{"compound": "Mg3AlBS6", "space_group": "#31", "method": "DFT (PBE)", "ΔH_mix relative to Mg3B2S6 (Pnnm) and Mg3Al2S6 (Pnnm) [meV per atom]": 4.163}